Simulation summary

Pb₃CdS₂Se₂ (#166), (11-20) slab, film thickness 6.2 Å by r²SCAN -> E_vac − E_CBM 4.32 eV